tausonite (SrTiO3), +3% biaxial strain in the (001) plane, other dimensions held | DFT-PBEsol | mean in-plane stress, positive in tension: 11.31 GPa